First-principles data

Hf-doped wurtzite AlN with Hf on 6.25% of cation sites and charge-compensating vacancies on 2.08% of cation sites, (0001) film, ε_xx = ε_yy = -1%, single SQS cell (Al44Hf3N48), lowest unconstrained switching pathway found, 48 f.u. switched / r²SCAN (remark: not checked against measurements) / polarisation switching barrier: 80.1 meV per formula unit
wurtzite ZnO, vacancy-Ga pair (V_Zn–Ga_Zn), M_tot = 1 μ_B at q = 0, M_tot = 0 μ_B at q = -1 / HISS (remark: such values missed their lab check) / luminescence band width at 0 K for capture of an electron by the defect with charge 0: 0.49 eV
Zn-for-Ti substitution in amorphous TiB2, averaged over sites / RPBE on r²SCAN geometries (remark: not checked against measurements; a learned potential made the glass; sites were chosen for an easy hop of the host's atom) / migration barrier into a neighboring Ti vacancy: 0.61 eV
W(110) with no preadsorbed species, band of the symmetric C-H stretch of CH3 bonded to C (2 modes per cell) at the reacting site after the step Ru(dmbd)(CO)3 → Ru(dmbd)(CO)2* + CO* (dmbd = 2,3-dimethylbutadiene), 1.1 nm² supercell / r²SCAN+rVV10 (remark: not checked against measurements; the product may have lower forms) / out-of-plane IR intensity per cell: 2.8 km/mol
CoH(PF3)4 adsorbed on Si-terminated CoSi2(111) precovered with 6.1 Co per nm², 1.49 nm² cell / rev-vdW-DF2 (remark: an adsorbed state may be short-lived) / smallest bond length between H of the adsorbate and Co of the surface: 1.69 Å / longest intra-adsorbate Co-P bond length: 2.09 Å / longest intra-adsorbate F-P bond length: 1.60 Å / adsorbate Co–H bond length: 1.65 Å
hexagonal VSi2 in P6222, free-standing 1.9 nm thick (0001) film, number of atomic layers N = 9 / RPBE on rescaled r²SCAN geometries / maximum magnetic moment per atomic site: 1.19 Bohr magnetons / minimum atomic magnetic moment m_min (negative when opposite to the largest moment): -0.01 Bohr magnetons / sum of local magnetic moments per 27-atom cell: 3.03 Bohr magnetons
polar orthorhombic (Pca21) Hf0.75Zr0.25O2 with Ti on 3.12% of the cation sites, stress-free, one quasi-random Hf23Zr8TiO64 cell, single domain, axis 1 the long one and 3 along the polarization as counted from fluorite / GGA-PBEsol (remark: not checked against measurements) / piezo coefficient d33: -2.1 pm/V / piezo coefficient d31: -3.5 pm/V / piezo coefficient d32: -2.2 pm/V / piezo coefficient d15: -3.7 pm/V / piezo coefficient d24: 8.3 pm/V / substrate-clamped piezoelectric response d33,f along c: -3.90 pm/V
dissociation of adsorbed Ir(CH2CHCH2) into adsorbed Ir(CH2CHCH) and adsorbed H on the Si-terminated (011) surface of IrSi (b < a < c setting) precovered with 15.3 Si per nm², 1.57 nm² surface supercell / harmonic transition-state theory on optB88-vdW//rev-vdW-DF2 (remark: the same calculation in rev-vdW-DF2 missed its lab check on clean surfaces' barriers; the surface itself rearranges; an adsorbed state may be short-lived; the layer is metastable) / log10 k_fwd (s⁻¹) at 200 °C: -10.8 / log10 k_fwd (s⁻¹) at 300 °C: -6.6 / log10 k_fwd (s⁻¹) at 400 °C: -3.7
CuCl(110), ligand transfer Cl* + BBr3 → Br* + BClBr2, which hands Br to a top Cu atom (originally bonded to 3 Cl), 1.60 nm² cell / rev-vdW-DF2//r²SCAN+rVV10 (remark: r2SCAN+rVV10 missed its lab check on barriers; the whole slab distorted, so it may not be the real surface) / activation barrier relative to the adsorbed state: 0.44 eV / transition state energy with respect to the separated reactants: -0.02 eV / E_TS − E_intermediate for the reverse step: 0.11 eV
shorted capacitor of wurtzite Al0.67Sc0.33N (0001) on Pt(111) and under Hf-ended HfN(111), 8 cation planes thick, ordered alloy with zigzag chains of the rarer cation, fcc Pt and rock-salt HfN strained to fit the film, abrupt single-domain model, at the top electrode / spin-polarized r²SCAN+rVV10 on geometries relaxed without spin (remark: the same calculation in r2SCAN+rVV10 missed its lab check; includes any change in the interface's bonding) / ferroelectric modulation of the electron barrier height (polarisation away from minus towards the electrode): 0.56 eV
the gas-phase protolysis MoOCl2I2 + HI → MoOClI3 + HCl / r²SCAN-D4//ωB97X-D3(BJ) (remark: the same calculation in ωB97M-V missed its lab check on activation energies) / Δ‡H at 298 K (singlet PES, referenced to separated reactants): 30.7 kJ/mol
(Mg, W) co-doped CaTiO3 perovskite (1 Mg and 1 W on Ti sites per 8 f.u.), lowest-energy config. found, stress = 0, SG P1, pseudocubic a ≤ b ≤ c / GGA-PBEsol (remark: the same calculation in r2SCAN+rVV10 missed its lab check; the cell is polar, so this may be a frozen ferroelectric's response) / polar soft-mode frequency ω_SM along a: 104 cm^-1 / wavenumber of the soft transverse optical phonon polarised along b: 49 cm^-1 / c-axis soft-mode frequency: 49 cm^-1 / ratio of the soft-mode dielectric strength to the ionic permittivity along a: 0.12 / b-axis soft-mode contribution normalized to the b-axis ionic dielectric constant: 0.54 / soft-mode share of the c-axis lattice permittivity: 0.37